DFT results

r2SCAN ΔSCF on r2SCAN+rVV10 geometries gives a surface Ru atom (bonded to O and 9 Ru, and to 2 C of the adsorbate; 0.9 Å below the adsorbate-free surface's top heavy atom; one of 3 alike) beside intact adsorbed benzene on Ru(0001) with a quarter monolayer of atomic oxygen adsorbed at hcp hollows in a (2×2) arrangement (coverage 0.99 per nm²) (remark: its lab check passed, but had no case like this) a Ru 3d5/2 binding energy (referenced to the Fermi level, calibrated to one measured line) of 280.07 eV, a XPS chemical shift of Ru 3d5/2 from the substrate component of 0.07 eV, a Ru 3d5/2 initial-state shift vs. the substrate line of 0.05 eV and a screening component of the substrate-referenced ruthenium 3d5/2 binding-energy shift of 0.02 eV.
PBEsol ΔSCF on r2SCAN+rVV10 geometries predicts that a surface Ru atom (bonded to 6 Al and 4 Ru, and to 2 C of the adsorbate; 0.2 Å above the adsorbate-free surface's top heavy atom) beside intact adsorbed NiCp2 on clean RuAl(110) surface (coverage 1.00 per nm²) (remark: its lab check passed, but had no case like this; partly dissociated, with a bond stretched by over 18%; its calibration, in a metal, may not carry over) has a Ru 3d5/2 binding energy (referenced to the Fermi level, calibrated to one measured line) of 278.94 eV.